{"compound": "monoclinic ZrO2", "space_group": "P21/c", "system": "Nb on Zr's site next to interstitial O, charge 0, spin 1/2, about C1 symmetry, nucleus: Nb with 7 O at 1.92 to 2.39 Å, part of the defect, 3.72 Å from the atom with the most spin", "method": "PBEsol on HSE06 geometries", "remark": "not checked against measurements; this charge is never the stable one", "quadrupole coupling eQVzz/h of ⁹³Nb [MHz]": -78.4}
{"compound": "the reaction WBr5(g) + 5 SiH(CH3)3(g) → W(s) + 5 SiBr(CH3)3(g) + 5/2 H2(g)", "method": "rev-vdW-DF2", "remark": "this method missed its lab check, putting depositions too far uphill", "electronic reaction energy [eV]": -4.08, "reaction free energy with each gas at 1 bar (200 °C) [eV]": -4.76, "reaction free energy with each gas at 1 bar (300 °C) [eV]": -4.89, "reaction free energy with each gas at 1 bar (400 °C) [eV]": -5.02}
{"compound": "zinc telluride", "system": "pair made of an interstitial hydrogen atom and a phosphorus-on-tellurium substitution, charge 0, C3v symmetry, local vibrational mode: the highest of 7 found about its light atoms, mainly a stretch of P-H", "method": "DFT (r2SCAN)", "remark": "the defect has a further local mode, which wasn't calculated", "share of the mode's kinetic energy (on the defect's H)": 0.97, "share of the mode's kinetic energy (on the defect's P)": 0.03, "angle of the motion from a ⟨111⟩ direction (for the defect's H) [degrees]": 0}
{"compound": "amorphous gallium-zinc oxide (2:1 Ga:Zn)", "system": "O atom (bonded to 2 Ga and 1 Zn; 2.60 Å from the defect) at interstitial H (charge -1; as a hydroxyl; nearest metals Zn at 2.4 Å, Ga at 2.4 Å, Ga at 2.4 Å, Zn at 2.5 Å and Ga at 2.6 Å)", "method": "HSE06 on r2SCAN geometries", "remark": "such values missed their lab check; a learned potential made the glass; metals trap two of the electrons; includes a lasting rearrangement of the glass", "quadrupole coupling C_Q of ¹⁷O [MHz]": 5.22}